According to HSE06, a substitutional Ni impurity at the Mo site in 2H-MoS₂ (#194) has a shortest Ni–S bond length, q = -4 of 2.18 angstrom and a magnitude of the Ni displacement from its lattice site for defect charge -4 of 0.60 angstrom.